formula	symmetry	case	functional	remark	result	experimental value
HfMo₅N₆	P3̄1m	-	PBEsol	-	density of states within about 0.4 eV of the Fermi level 0.476 states/eV per atom	-
HfTeF₂	P4/mmm	-2% biaxial strain in the (001) plane	B3LYP	-	calculated smallest direct gap 0.848 eV	-
La₃YO₆	P3m1	-2% uniaxial strain along [1-100]	MACE-MPA-0 (machine-learned potential)	-	energy relative to the unstrained cell 0.556 meV/atom; uniaxial stress, positive in tension -0.778 GPa	-
Mg₂CaHgO₄	R3m	-	PBE+D3(BJ)	-	calculated smallest direct gap 1.457 eV	-
Re₃Fe₃Pt₂	Amm2	-4.5% uniaxial strain along [001], other dimensions held	PBEsol	-	density of states within about 0.2 eV of the Fermi level 0.796 states/eV per atom; spin polarisation near the Fermi level 39.64 %; largest spin moment on one atom 1.683 μB; energy relative to the unstrained cell 48.21 meV/atom; uniaxial stress, positive in tension -27.34 GPa	-
TlP	-	freestanding sheet	PBE	-	density of states at the Fermi level 0.452 states/eV per atom	-
WSe2	-	sheet	revPBE	-	ionization potential 5.01 eV	-
CsAu₃PCl	P3m1	-	PBE	-	lowest optical phonon at the zone centre (negative if imaginary) 12.97 cm⁻¹	-
ordered GaP₀.₅As₀.₂₅Sb₀.₂₅	Pmm2	-	GFN1-xTB (tight binding)	without LO-TO splitting	top optical phonon 313 cm⁻¹	-
Zr5VC4	P-3m1	-	PET-OMat-S (machine-learned potential)	without LO-TO splitting	top optical phonon 626 cm⁻¹	-
Ti₄TaGa₄Al	C2/m	+1% uniaxial strain along [001]	SevenNet-l3i5 (machine-learned potential)	-	energy relative to the unstrained cell 0.336 meV/atom; uniaxial stress, positive in tension 0.648 GPa	-
Ba₂HfO₄	I4/mmm	at 4 GPa	PBE	-	lattice constant a 4.149 Å; lattice constant c 13.45 Å; density 7.414 g/cm³; mean distance to the nearest neighbour 2.243 Å	-
CoCu₃	P6₃/mmc	-	EAM (force field)	-	shear modulus (Hill average) 53.28 GPa; Young's modulus (Hill average) 141.0 GPa; elastic constant C11 219.6 GPa; elastic constant C12 113.8 GPa; elastic constant C13 69.09 GPa; elastic constant C33 254.9 GPa	-
Fe₇Co	P6̄m2	at 4 GPa	PET-OMAD-S (machine-learned potential)	-	volume 9.7 Å³ per atom	-
NbWS₄	-	freestanding sheet	RPBE	-	density of states within about 0.2 eV of the Fermi level 0.445 states/eV per atom	-
Ni₂CN	P4/mmm	on the lattice of V2CN	r2SCAN	-	net moment 0.23 μB per atom	-
YInGa₂O₆	R3	-	MACE-MPA-0 (machine-learned potential)	-	bulk modulus 161 GPa	-
Ag₃AuCu₂Sn₂	Pm	-	PW91	-	energy of formation 0.05 eV per atom	-
ZrAg₅Sn₂	Pmm2	-	r2SCAN	-	density of states within about 0.2 eV of the Fermi level 0.426 states/eV per atom	-
Pd₃Nb₂Se₈	Pbam	+2% biaxial strain in the (001) plane	HSE06@PBE	-	calculated band gap 1.18 eV	-
CsGaS₂-mC16	C2/c	-0.5% uniaxial strain along [010]	rev-vdW-DF2	-	calculated band gap 2.83 eV	-
tetragonal perovskite PbTiO₃	-	-	PBEsol	without LO-TO splitting	top optical phonon 653 cm⁻¹	highest zone-centre phonon = 794 cm⁻¹ (tetragonal, single crystal, A1(LO3) mode, Raman)
Mg2CdZn3O6	P3m1	-	PBEsol	-	hole mass (harmonic mean over directions) 0.685 m_e	-
ordered Ta₀.₅Nb₀.₅Co₂	P6̄m2	+2.4% biaxial strain in the (0001) plane, other dimensions held	PBE	-	net moment 0.36 μB per atom	-